Calculated properties

* decomposition step of surface-bound cyclic CH(SiI)CHCHCHCH to cyclic CH(Si)CHCHCHCH plus adsorbed I on Si/Ti-terminated Ti₅Si₃(0001): optB88-vdW//rev-vdW-DF2 (remark: the same calculation in rev-vdW-DF2 missed its lab check; the program warned about an electronic state; no saddle, as the path falls straight to the products; the top lies below the separated reactants or products) barrier along the proposed path, relative to the adsorbed reactant -0.17 eV
* reaction Cu(P(CH3)3)(Cp)* → Cu(P(CH3)3)* + (Cp)* on Cu(111): r2SCAN+rVV10//rev-vdW-DF2 (remark: the same calculation in rev-vdW-DF2 missed its lab check; no saddle, as the path falls straight to the products; the top lies below the separated reactants or products) barrier along the proposed path, relative to the adsorbed reactant -0.02 eV, barrier along the proposed path, relative to the gas-phase reactant -2.19 eV
* reaction Ni(dmap)* → Ni* + dmap* on Ni(111), dmap: 1-dimethylamino-2-propoxide: rev-vdW-DF2 (remark: this method missed its lab check; no saddle, as the path falls straight to the products) barrier along the proposed path, relative to the adsorbed reactant 0.54 eV
* O₃* → O₂* + O* on Ru(10-15) precovered with 8.9 O/nm², periodic surface cell of 1.35 square nanometres: RPBE//rev-vdW-DF2 (remark: an adsorbed state may be short-lived; it may split as it lands; the layer rearranges into a higher form than its reference, and a lower one may exist; the search may have missed a lower arrangement of the layer; the barrier may be far too high, as the top wasn't joined to the reactant; no saddle, as the path falls straight to the products) barrier along the proposed path, relative to the adsorbed reactant 0.44 eV
* the reaction Al(CH3)F2* → AlF2* + CH3* on Mo(110): RPBE//rev-vdW-DF2 (remark: no saddle, as the path falls straight to the products) barrier along the proposed path, relative to the adsorbed reactant 0.44 eV, barrier along the proposed path, relative to the gas-phase reactant -0.63 eV
* the reaction SiH3N(CH3)2* → N(CH3)2* + SiH3* on Si-terminated C54-TiSi2(111) precovered with 3.7 N(CH3)2 per nm², 1.36 nm² cell: rev-vdW-DF2 (remark: this method missed its lab check on clean surfaces' barriers; an adsorbed state may be short-lived; it may split as it lands; the layer rearranges into a higher form than its reference, and a lower one may exist; the barrier may be far too high, as the top wasn't joined to the reactant; no saddle, as the path falls straight to the products) barrier along the proposed path, relative to the adsorbed reactant 1.11 eV
* MoI₄* → MoI₃* + I* on Cl-precovered, Si-terminated tetragonal MoSi₂(112) (8.1 Cl/nm²), periodic surface cell of 1.24 square nanometres: optB88-vdW//rev-vdW-DF2 (remark: the same calculation in rev-vdW-DF2 missed its lab check on clean surfaces' barriers; the surface itself rearranges; it may split as it lands; the layer has a lower arrangement that the search missed; the layer rearranges into a higher form than its reference, and a lower one may exist; may include a further rebuilding of the surface; no saddle, and the path may rise further) barrier along the proposed path, relative to the adsorbed reactant 2.06 eV
* the reaction SiBrI* → SiBr* + I* on Sc/Si-terminated ScSi(010) (axes c < a < b): rev-vdW-DF2 (remark: this method missed its lab check; no saddle was found on the path; further bonds break past the saddle) barrier along the proposed path, relative to the adsorbed reactant 0.17 eV
* the reaction SiH2I2* → SiH2I* + I* on Si-terminated TaSi2(10-12) precovered with 7.9 CH3O per nm², 1.53 nm² cell: optB88-vdW//rev-vdW-DF2 (remark: the same calculation in rev-vdW-DF2 missed its lab check on clean surfaces' barriers; the surface itself rearranges; the layer rearranges into a lower form than its reference; an adsorbed state may be short-lived; it may split as it lands; the layer has a lower arrangement that the search missed; counts from the reactant's rearranged layer; the top may be too high, as its layer is in a higher form than the reactant's; the search may have missed a lower arrangement of the layer; may include a further rebuilding of the surface; the barrier may be far too high, as the top wasn't joined to the reactant; no saddle, as the path falls straight to the products; further bonds break past the saddle) barrier along the proposed path, relative to the adsorbed reactant 1.39 eV
* the reaction Hf(NH)I3* → HfI3* + NH* on Hf/N-terminated HfN(100): r2SCAN+rVV10//rev-vdW-DF2 (remark: the same calculation in rev-vdW-DF2 missed its lab check; no saddle was found on the path) barrier along the proposed path, relative to the adsorbed reactant 2.45 eV
* reaction Al(C2H5)2(Cp)* → Al(C2H5)2* + (Cp)* on Al-terminated NiAl(100): r2SCAN+rVV10//rev-vdW-DF2 (remark: the same calculation in rev-vdW-DF2 missed its lab check; an adsorbate's ring lies on the surface, and has nearly left its metal; no saddle was found on the path) barrier along the proposed path, relative to the adsorbed reactant 0.18 eV
* CF₃CHO(ads) → CF₃CO(ads) + H(ads) on the Ir(100) surface: rev-vdW-DF2 (remark: this method missed its lab check; no saddle was found on the path) barrier along the proposed path, relative to the adsorbed reactant 0.00 eV, barrier along the proposed path, relative to the gas-phase reactant -1.42 eV
* the reaction Al(C2H5)I* → Al(C2H5)* + I* on Al-terminated D023-ZrAl3(110): optB88-vdW//rev-vdW-DF2 (remark: the same calculation in rev-vdW-DF2 missed its lab check; no saddle was found on the path) barrier along the proposed path, relative to the adsorbed reactant 0.00 eV
* reaction Ni(iPr-dad)* → Ni* + iPr-dad* on Al-terminated Ni2Al3(10-11), iPr-dad: 1,4-diisopropyl-1,4-diazabutadiene: optB88-vdW//rev-vdW-DF2 (remark: the same calculation in rev-vdW-DF2 missed its lab check; the barrier may be far too high, as the top wasn't joined to the reactant; no saddle, as the path falls straight to the products) barrier along the proposed path, relative to the adsorbed reactant 0.51 eV
* reaction ScCp3* → Sc(cyclo[CCHCHCHCH])Cp2* + H* on Al/Sc-terminated Al3Sc(111) precovered with 10.3 Sc per nm², periodic surface cell of 2.03 square nanometres: rev-vdW-DF2 (remark: this method missed its lab check on clean surfaces' barriers; an adsorbed state may be short-lived; it may split as it lands; the barrier may be far too high, as the top wasn't joined to the reactant; no saddle, as the path falls straight to the products; further bonds break past the saddle) barrier along the proposed path, relative to the adsorbed reactant 0.38 eV
* SiH₂I₂* → SiH₂I* + I* on Ni/Si-terminated NiSi(111) with 1.9 acac per nm², 1.54 nm² cell, acac: acetylacetonate: optB88-vdW//rev-vdW-DF2 (remark: the same calculation in rev-vdW-DF2 missed its lab check on clean surfaces' barriers; no saddle was found on the path) barrier along the proposed path, relative to the adsorbed reactant 0.21 eV, proposed-path peak energy vs. separately adsorbed products 1.38 eV
* the reaction RhCl(PF3)2* → RhCl(PF3)* + PF3* on Rh(211) precovered with 4.5 Si per nm², 1.78 nm² cell: r2SCAN+rVV10//rev-vdW-DF2 (remark: the same calculation in rev-vdW-DF2 missed its lab check on clean surfaces' barriers; a bond is so stretched that an adsorbate may be little more than its pieces; it may split as it lands; no saddle, as the path falls straight to the products; the slab's lower magnetic state isn't used; further bonds break past the saddle; the top lies below the separated reactants or products) barrier along the proposed path, relative to the adsorbed reactant -0.18 eV
* reaction Zn(N(CH₃)₂)(C₂H₅)* → Zn(C₂H₅)* + N(CH₃)₂* on W(110): RPBE//rev-vdW-DF2 (remark: no saddle, as the path falls straight to the products; the top lies below the separated reactants or products) barrier along the proposed path, relative to the adsorbed reactant -0.01 eV, barrier along the proposed path, relative to the gas-phase reactant -1.42 eV
* H loss from Si₂H₆* to give SiH₃SiH₂* and H* on the Si-terminated (210) facet of TiSi (axis convention b < c < a): RPBE//rev-vdW-DF2 (remark: an adsorbate has partly split; the barrier may be far too high, as the path may not begin at the reactant's lowest pose; no saddle, as the path falls straight to the products) barrier along the proposed path, relative to the adsorbed reactant 0.41 eV
* the reaction SiBrI2* → SiBrI* + I* on Si-terminated ZrSi2(021) (axes c < a < b): RPBE//rev-vdW-DF2 (remark: no saddle, as the path falls straight to the products; the top lies below the separated reactants or products) barrier along the proposed path, relative to the adsorbed reactant -0.02 eV
* elementary step IrCl₃* → IrCl₂* + Cl* on the Si-precovered (7.6 per nm²) Si-terminated IrSi(011) surface, axes b < a < c, periodic surface cell of 1.57 square nanometres: optB88-vdW//rev-vdW-DF2 (remark: the same calculation in rev-vdW-DF2 missed its lab check on clean surfaces' barriers; an adsorbed state may be short-lived; it may split as it lands; no saddle, as the path falls straight to the products) barrier along the proposed path, relative to the adsorbed reactant 0.04 eV
* Si₂Cl₆* → SiCl₂SiCl₃* + Cl* over Si-terminated NbSi₂(10-12) in the presence of 6.5 CH₃ per nm², periodic surface cell of 1.53 square nanometres: RPBE//rev-vdW-DF2 (remark: the surface itself rearranges; the layer rearranges into a higher form than its reference, and a lower one may exist; may include a further rebuilding of the surface; no saddle, and the path may rise further; the reactant is unbound in this method, so this means little) barrier along the proposed path, relative to the adsorbed reactant 3.04 eV
* reaction Mo(NH3)Cp2* → Mo(NH3)(Cp)* + (Cp)* on Mo/N-terminated β-Mo2N(001): rev-vdW-DF2 (remark: this method missed its lab check; an adsorbate's ring lies on the surface, and has nearly left its metal; the barrier may be far too high, as the path may not begin at the reactant's lowest pose; no saddle was found on the path) barrier along the proposed path, relative to the adsorbed reactant 0.43 eV
* reaction AlH2(acac)* → AlH2* + acac* on Al/Cu-terminated η2-CuAl(001) (axes b < c < a), acac: acetylacetonate: RPBE//rev-vdW-DF2 (remark: no saddle was found on the path) barrier along the proposed path, relative to the adsorbed reactant 0.88 eV, barrier along the proposed path, relative to the gas-phase reactant -0.22 eV
* fragmentation of surface-bound Al(C₂H₅)₃ into surface-bound Al(C₂H₅)₂ and C₂H₅ on IrAl(110) with Al/Ir termination and a pre-existing Ir adlayer of 15.6 atoms nm⁻², periodic surface cell of 1.02 square nanometres: optB88-vdW//rev-vdW-DF2 (remark: the same calculation in rev-vdW-DF2 missed its lab check on clean surfaces' barriers; a bond is so stretched that an adsorbate may be little more than its pieces; an adsorbed state may be short-lived; it may split as it lands; no saddle, as the path falls straight to the products) barrier along the proposed path, relative to the adsorbed reactant 0.09 eV
* reaction AlH2(Me-amd)* → AlH(Me-amd)* + H* on Al/Cu-terminated θ-CuAl2(101), Me-amd: N,N'-dimethylacetamidinate: rev-vdW-DF2 (remark: this method missed its lab check; no saddle, as the path falls straight to the products) barrier along the proposed path, relative to the adsorbed reactant 0.24 eV, barrier along the proposed path, relative to the gas-phase reactant -1.36 eV
* SiCl₄* → SiCl₃* + Cl* on F-precovered, Si-terminated Mo₃Si(110) (14.8 F/nm²), periodic surface cell of 1.35 square nanometres: r2SCAN+rVV10//rev-vdW-DF2 (remark: the same calculation in rev-vdW-DF2 missed its lab check on clean surfaces' barriers; the surface itself rearranges; the layer has a lower arrangement that the search missed; the barrier may be too high, as the path starts above the reactants' lowest state; the layer rearranges into a higher form than its reference, and a lower one may exist; may include a further rebuilding of the surface; no saddle was found on the path) barrier along the proposed path, relative to the adsorbed reactant 2.10 eV
* reaction Al(C2H5)3* → Al(C2H5)2* + C2H5* on Al-terminated RuAl(100) precovered with 2.5 (EtCp) per nm², periodic surface cell of 1.61 square nanometres: r2SCAN+rVV10//rev-vdW-DF2 (remark: the same calculation in rev-vdW-DF2 missed its lab check on clean surfaces' barriers; the barrier may be far too high, as the path may not begin at the reactant's lowest pose; the layer rearranges into a higher form than its reference, and a lower one may exist; the search may have missed a lower arrangement of the layer; no saddle, and the path may rise further) barrier along the proposed path, relative to the adsorbed reactant 1.34 eV